DFT results

Formula & Symmetry & Case & Theory & Result & experiment \\
\hline
In2ZrF6 & P-3m1, #164 & - & r²SCAN+rVV10 & cell length a 6.101 angstrom; unit cell dimension c 4.894 angstrom; volumetric mass density 4.577 g/cc; average distance from each atom to its closest neighbor 2.120 angstrom; shortest In nearest-neighbour distance 2.473 angstrom; largest In–ligand distance in the first coordination shell 2.473 angstrom & - \\
ZnLiVO4 & Cmcm, #63 & at 5 GPa & r2SCAN & cell length a 5.576 angstrom; lattice constant b 8.435 angstrom; unit cell dimension c 6.125 angstrom; volumetric mass density 4.318 g/cc; average distance from each atom to its closest neighbor 1.775 angstrom; mean bond length between the Zn site and its 6 nearest neighbours 2.078 angstrom & ZnLiVO4 (spinel, Fd-3m): density 4.34 g/cm³ (high-pressure spinel form, X-ray density) \\
TeAsCl & P63mc & - & HSE06+D3 & cell length a 3.871 angstrom; unit cell dimension c 12.38 angstrom; volumetric mass density 4.922 g/cc; average distance from each atom to its closest neighbor 2.744 angstrom & - \\
CsYSTe & R3m, #160 & - & r2SCAN & cell length a 4.293 angstrom; unit cell dimension c 25.60 angstrom; volumetric mass density 4.651 g/cc; average distance from each atom to its closest neighbor 3.071 angstrom & - \\
Mn4Co3Ni & P4/mmm, #123 & - & r2SCAN & cell length a 2.859 angstrom; unit cell dimension c 11.46 angstrom; volumetric mass density 8.072 g/cc; average distance from each atom to its closest neighbor 2.472 angstrom & - \\
SrPdAl3 & Fmm2, #42 & - & r2SCAN & cell length a 6.158 angstrom; lattice constant b 6.162 angstrom; unit cell dimension c 11.01 angstrom; volumetric mass density 4.370 g/cc; average distance from each atom to its closest neighbor 2.692 angstrom; average bond length from Pd to its 5 closest atoms 2.544 angstrom & - \\
NaCd2AlSe3S & Cm & - & r2SCAN & cell length a 8.905 angstrom; lattice constant b 8.827 angstrom; unit cell dimension c 6.956 angstrom; volumetric mass density 4.236 g/cc; average distance from each atom to its closest neighbor 2.441 angstrom; β angle of the conventional unit cell 128.8 deg & - \\
Na2PbCdCl6 & R3, #146 & +0.5% uniaxial strain along [1-100] & r2SCAN & cell length a 7.013 angstrom; unit cell dimension c 18.82 angstrom; volumetric mass density 3.605 g/cc; average distance from each atom to its closest neighbor 2.691 angstrom; shortest Na nearest-neighbour distance 2.734 angstrom; largest Na–ligand distance in the first coordination shell 2.874 angstrom & - \\
MgPtPd2 & P4/mmm, #123 & - & r2SCAN & cell length a 3.952 angstrom; unit cell dimension c 3.889 angstrom; volumetric mass density 11.82 g/cc; average distance from each atom to its closest neighbor 2.772 angstrom & - \\
Cs2KMoBr6 & Fm-3m, #225 & - & HSE06 & cell length a 11.49 angstrom; volumetric mass density 3.852 g/cc; average distance from each atom to its closest neighbor 2.948 angstrom; avg. NN distance (Br) 2.598 angstrom & - \\
BaLaAgS3 & Cmcm, #63 & -1.5% uniaxial strain along [001] & HSE06 & cell length a 4.258 angstrom; lattice constant b 13.86 angstrom; unit cell dimension c 10.64 angstrom; volumetric mass density 5.081 g/cc; average distance from each atom to its closest neighbor 2.697 angstrom; shortest S nearest-neighbour distance 2.521 angstrom & - \\
ordered In0.6Al0.4P & R3m, #160 & - & r2SCAN & cell length a 4.052 angstrom; unit cell dimension c 49.78 angstrom; volumetric mass density 3.894 g/cc; average distance from each atom to its closest neighbor 2.450 angstrom & - \\